bilayer of H-WSTe (S-W-Te from the bottom) in AbA BaB stacking, stacking written from the bottom layer up, anion sites capitalized | HSE06-D3(BJ) on r2SCAN+rVV10 geometries (remark: not checked against measurements) | out-of-plane potential difference (top minus bottom, in vacuum) 2890.6 mV
hydrogen transfer from cyclo[CH(SiH2)CHCHCHCH]* to the mixed Si–Ti-terminated C54-TiSi2(131) surface (axes a < b < c), giving cyclo[CH(SiH)CHCHCHCH]* + H* | harmonic transition-state theory on RPBE//rev-vdW-DF2 (remark: an adsorbate has partly split) | log10 k_fwd (s⁻¹) at 200 °C 8.6 | log10 k_fwd (s⁻¹) at 300 °C 9.4 | log10 k_fwd (s⁻¹) at 400 °C 10.0
bixbyite indium oxide, Tc-on-In substitution, In site type: 6 × O at mean 2.18 Å, spin polarization 2 μB at q = +2 and 3 μB at q = +1, metastable minimum used for q = +2 | HSE06 (remark: such values missed their lab check) | FWHM at 0 K of the luminescence from electron capture by a centre of charge +2 0.52 eV
As2Se3 (amorphous), reaction As-Se + HF → As-F + H-Se of one molecule with one As-Se bond, local geometry of one site selected for a low transition state: As–Se 2.41 Å, As–Se–As 89°, 3 Se nearest neighbours at the attacked As, 2 As at the leaving Se | rev-vdW-DF2 on r2SCAN+rVV10 geometries (remark: not checked against measurements; a learned potential made the glass) | ΔE(free molecule + empty glass → pre-reaction complex) -0.43 eV
N migration toward the interior of NiSi at its Ni/Si-terminated (010) facet, a, b, c labelled so that b < a < c, most weakly bound adatom of the N layer at 10.4 atoms per square nanometre (6 per cell), all other adatoms left adsorbed, from the lowest-energy site on the surface to the lowest-energy site no deeper than 2.15 Å | rev-vdW-DF2 + harmonic transition-state theory (remark: not checked against measurements; a lower route may have been missed; the saddle leads to a state with a displaced host atom) | base-10 logarithm of the rate constant in s⁻¹ at 200 °C -2.5 | base-10 logarithm of the rate constant in s⁻¹ at 300 °C 0.2 | base-10 logarithm of the rate constant in s⁻¹ at 400 °C 2.1
splitting of surface-bound SiH2Cl2 into adsorbed SiH2Cl and one chlorine adatom on the silicon-terminated (10-12) face of TaSi2 precovered with 7.9 bromine atoms per square nanometer, simulation cell of 1.53 nm² in the surface plane | r2SCAN+rVV10//rev-vdW-DF2 (remark: the same calculation in rev-vdW-DF2 missed its lab check on clean surfaces' barriers; the layer has a lower arrangement that the search missed; the surface itself rearranges; the layer rearranges into a higher form than its reference, and a lower one may exist; may include a further rebuilding of the surface; only an estimate, as no saddle converged; it binds differently on the clean surface) | ΔETS relative to the clean surface (gas-phase reference for both) 2.88 eV
aminated monoclinic HfO2(001), with 3.8 bridging NH2 and 3.8 bridging OH per nm², band of the bend of OH bonded to two Hf (the higher in wavenumber of 2 such; 3 modes per cell) at the reacting site before the step N-H* + HfCl4 → N-HfCl3* + HCl, 1.1 nm² cell | r2SCAN+rVV10 (remark: such values missed their lab check in r2SCAN+rVV10) | minimum harmonic wavenumber among the band's modes 1211 1/cm | highest harmonic normal-mode frequency within the band 1215 1/cm
bare Ta(110), ordered monolayer of the carboxylic acid C12H24O3 (R-COOH → RCOO* + ½ H2, R = 11-hydroxyundecyl), 5.21 molecules per nm², 2 per cell | optB88-vdW on rev-vdW-DF2 geometries (remark: this kind of calculation missed its lab check; such changes were mostly too negative; noisy by about 0.05 eV; a carboxylate has bent over, and binds through its carbon too) | work function shift ΔΦ on coating -0.67 eV